Task: estimate the r2SCAN result for wurtzite GaP (P63mc).
Answer: Ga RMS displacement per axis at 0 K 0.042 angstrom and P RMS displacement per axis at 0 K 0.046 angstrom

Task: estimate the r2SCAN result for double perovskite Ca2ScNbO6.
Answer: Ca RMS displacement per axis at 0 K 0.049 angstrom, Sc RMS displacement per axis at 0 K 0.040 angstrom, Nb RMS displacement per axis at 0 K 0.031 angstrom and O RMS displacement per axis at 0 K 0.057 angstrom

Q: What does r²SCAN+U give for monoclinic YCrW2O8 (P2/c, monoclinic)?
A: The Y RMS displacement per axis at 0 K is 0.036 angstrom, the Cr RMS displacement per axis at 0 K is 0.038 angstrom, the W RMS displacement per axis at 0 K is 0.026 angstrom and the O RMS displacement per axis at 0 K is 0.054 angstrom.

Q: What does r2SCAN give for Pd3S (Cmcm)?
A: The Pd RMS displacement per axis at 0 K is 0.040 angstrom and the S RMS displacement per axis at 0 K is 0.047 angstrom.